DFT results

Formula	Symmetry	Method	Result
calcium manganese oxide Ca₂Mn₂O₅	Pbam	r2SCAN meta-GGA	heat of formation -2.65 eV/atom
potassium nickel chloride KNiCl₃	Imma	r2SCAN+rVV10	net spin moment 0.00 Bohr magnetons per atom